{"compound": "tetragonal TaNbTe8", "space_group": "#89", "method": "DFT-LDA", "remark": "doubtful: it includes the strain energy of another functional's geometry", "E_form [eV per atom]": -0.26}
{"compound": "monoclinic Ca2Pd2GaSn3", "space_group": "#8", "method": "DFT-LDA", "remark": "doubtful: it includes the strain energy of another functional's geometry", "E_form [eV per atom]": -0.73}
{"compound": "tetragonal CrPt4Ag3", "space_group": "#139", "method": "BEEF-vdW", "remark": "doubtful: it includes the strain energy of another functional's geometry", "E_form [eV per atom]": 0.02}
{"compound": "rhombohedral MgZn3S2Se2", "space_group": "#160", "method": "HSE06 hybrid DFT", "E_form [eV per atom]": -1.05}